Computed values

compound, case, method, Bader charge of Zr (ground state) [e], change in the Bader charge of Zr (from the perfect crystal) [e]
monoclinic O₂Zr, "zinc on the zirconium site, charge -2, atom: Zr with 7 O at 1.98 to 2.31 Å, 3.8 Å from the defect", r2SCAN, 2.64, -0.03